r2SCAN+rVV10 run on NaGe3N4 (Pbca, orthorhombic) finished: density = 4.93 g/cm³, energy above competing phases = 29 meV/atom, cohesive energy = 4.38 eV/atom
r2SCAN+rVV10 run on Sr3SnTe4 (Pm-3m, cubic) finished: density = 5.16 g/cm³, energy above competing phases = 22 meV/atom, cohesive energy = 3.99 eV/atom